First-principles data

We ran MS2 on rhombohedral Ga2CS in R3m and found that its ΔH_f is -0.02 eV per atom.
We ran MACE-MPA-0+D3(BJ) (machine-learned potential) on orthorhombic ordered SrHf0.5Zr0.5O3 in Pmna and found that its ΔH_f is -3.57 eV per atom.